Calculated properties

When Sc5As2 in Cmcm is calculated with DFT (r2SCAN), the volume is 20 Å³/atom.